Calculated properties

LaCoNb2O7Br (P4/mmm, #123) by r2SCAN+SOC -> density of states within about 0.4 eV of the Fermi level 0.238 states/eV per atom, largest spin moment on one atom 2.634 μB, largest orbital moment on one atom, in size 0.365 μB
ordered Sn0.5Ge0.5Pb2 (P-3m1, #164) by r²SCAN -> density of states within about 0.4 eV of the Fermi level 0.257 states/eV per atom
EuMg2 (P6/mmm) by GGA-PBEsol -> density of states within about 0.4 eV of the Fermi level 1.909 states/eV per atom, spin polarisation near the Fermi level 63.50 %, shear modulus (Hill average) 18.16 GPa, Young's modulus (Hill average) 44.41 GPa, largest spin moment on one atom 6.989 μB, Poisson's ratio (Hill average) 0.223
ordered MoPtSe3.5Te0.5 (P3m1, #156) by MS0 -> density of states within about 0.4 eV of the Fermi level 0.482 states/eV per atom
BaAg2 (Cmmm, #65) by GGA-PBEsol -> density of states within about 0.4 eV of the Fermi level 0.439 states/eV per atom, shear modulus (Hill average) 19.42 GPa, Young's modulus (Hill average) 50.49 GPa, highest zone-centre vibration of the computed cell 145.1 cm⁻¹, Poisson's ratio (Hill average) 0.300, longitudinal speed of sound in a polycrystal 3.158 km/s
Nb5Si3 (I4/mcm, #140), +1.5% strain applied along the [100] axis by r²SCAN -> density of states within about 0.4 eV of the Fermi level 0.400 states/eV per atom, energy relative to the unstrained cell 3.845 meV/atom, uniaxial stress, positive in tension 5.025 GPa
Sc3As2Se (C2/m, #12), ordered, space group C2/m by DFT-LDA -> density of states within about 0.4 eV of the Fermi level 0.359 states/eV per atom
LiAgCu4Ga2S8 (Amm2) by optB88-vdW -> density of states within about 0.4 eV of the Fermi level 0.637 states/eV per atom
TaNb2Mo3 (P4/mmm, #123) by HSE -> density of states within about 0.4 eV of the Fermi level 0.609 states/eV per atom
MnPbSb2O8 (Cmmm, #65), in the unit cell of MnSnSb2O8 by GGA-PBEsol -> density of states within about 0.4 eV of the Fermi level 0.236 states/eV per atom, spin polarisation near the Fermi level 6.33 %, largest spin moment on one atom 2.699 μB
HfMoZr4N6 (Pm, #6), +2.4% strain applied along the [001] axis by HLE17 -> density of states within about 0.4 eV of the Fermi level 0.357 states/eV per atom
Ni8CuRhAl10 (I4/mmm), +1.5% biaxial strain in the (001) plane by BEEF-vdW -> density of states within about 0.4 eV of the Fermi level 0.418 states/eV per atom
NbMoSe4 (P-3m1, #164), +0.75% strain applied along the [11-20] axis by r2SCAN+D3(BJ) -> density of states within about 0.4 eV of the Fermi level 0.381 states/eV per atom, energy relative to the unstrained cell 0.547 meV/atom, uniaxial stress, positive in tension 1.129 GPa
Nb4WCr3N4 (Amm2), +0.5% uniaxial strain along [100] by HSE12 -> density of states within about 0.4 eV of the Fermi level 0.257 states/eV per atom
As2NbTe3 (P-3m1, #164) by MS0 -> density of states within about 0.4 eV of the Fermi level 0.487 states/eV per atom
Co8Li3ZnGe4 (I4/mmm, #139) by PBEsol+SOC -> density of states within about 0.4 eV of the Fermi level 0.672 states/eV per atom
ordered Ta0.5Nb0.5WCo4 (P3m1, #156), -4.5% strain applied along the [1-100] axis by r²SCAN -> density of states within about 0.4 eV of the Fermi level 1.335 states/eV per atom, energy relative to the unstrained cell 32.49 meV/atom, uniaxial stress, positive in tension -18.88 GPa
Ni6Pd2Sn3Sb (Pmm2, #25), +1% strain applied along the [001] axis by DFT-LDA -> density of states within about 0.4 eV of the Fermi level 0.658 states/eV per atom
Fe3Pt2PdNi6 (Pmm2, #25), external pressure of 5 GPa by GGA-PBEsol -> density of states within about 0.4 eV of the Fermi level 0.937 states/eV per atom, spin polarisation near the Fermi level -56.55 %, largest spin moment on one atom 3.044 μB
ZrVMo2N4 (P2/m, #10), ordered P2/m structure with 44% unlike-atom pairs by r2SCAN+rVV10 -> density of states within about 0.4 eV of the Fermi level 0.457 states/eV per atom
LaCe2Fe3Ge9 (Fmm2, #42), +1.5% (001) biaxial strain by SOGGA -> density of states within about 0.4 eV of the Fermi level 1.482 states/eV per atom
CaRuCuSi2 (C2, #5) by r²SCAN -> density of states within about 0.4 eV of the Fermi level 0.437 states/eV per atom, energy relative to the I-4m2 order -38.01 meV/atom
Mn3ZnC2 (P63/mmc, #194), FM spin arrangement by HSE -> density of states within about 0.4 eV of the Fermi level 0.277 states/eV per atom, spin polarisation near the Fermi level 7.82 %, largest spin moment on one atom 3.118 μB
TaVZr2Se8 (P-1) by r²SCAN -> density of states within about 0.4 eV of the Fermi level 0.277 states/eV per atom, spin polarisation near the Fermi level 63.72 %, largest spin moment on one atom 1.851 μB